r2SCAN+rVV10 gives isopropoxodimethylaluminium adsorbed on a full inhibitor layer of acetic acid (bound by AcOH + OH* → C2H3O2* + H2O; 5.4 per nm²) on a-Al$_2$O$_3$ (7.2 OH/nm²) (1.11 nm² cell) (remark: one patch of a glass that a learned potential made; the reference layer relaxed to a lower form; the slab has a lower form) a shortest distance from the molecule's Al to an inhibitor's O of 1.90 angstrom, a h(Al) of the precursor above the uppermost heavy atom of the unperturbed layer of 1.1 angstrom and an adsorbate net charge from Bader analysis of 0.02 e.